| Formula | Symmetry | Theory | Calculated band gap E_g [eV] |
|---|---|---|---|
| MgSO₄ (magnesium sulfate) | Cmcm, no. 63 | PBE0@PBE | 8.69 |